1. InAl7N8 [Cm], Ta on In's site, an ordered alloy: DD-RSH-CAM highest thermodynamically stable charge state 2 e